Formula; Symmetry; Case; Method; Result
Rb2PaTaO6; Imma; -; r2SCAN meta-GGA; net spin moment 0.0 μB/atom
IrCuAl2; Fm-3m; -; r²SCAN+rVV10; "modulus of elasticity in shear 58.9 GPa; elastic modulus (E) 160 GPa"
NaLa2Sb3SeI; C2/m; -; r²SCAN+rVV10; "modulus of elasticity in shear 26 GPa; elastic modulus (E) 66 GPa"
ordered Ni2Sn0.5Ge0.5; P2_1/m; -; r2SCAN meta-GGA; net spin moment 0.0 μB/atom
ordered Mg0.25Cd0.75O; R-3m; -; r2SCAN meta-GGA; cell volume per atom 12 Å³ per atom
Hf7TeO16; C2; -; r2SCAN meta-GGA; net spin moment 0.0 μB/atom
CuGa2O2(PO4); C2/c; -; HSE06 hybrid DFT; cell volume per atom 19 Å³ per atom
BeAl2SiP4; Pc; -; HSE06 hybrid DFT; cell volume per atom 18 Å³ per atom
Pt3CuAu5; P31m; -; r2SCAN meta-GGA; cell volume per atom 16 Å³ per atom
In2TeO5; Pnma; -; r2SCAN meta-GGA; net spin moment 0.0 μB/atom
BeZrTe; Cmcm; (010) surface; r²SCAN+rVV10; vacuum work function 4.2 eV
Ta2FeNiGe2; I-42d; -; r2SCAN meta-GGA; cell volume per atom 15 Å³ per atom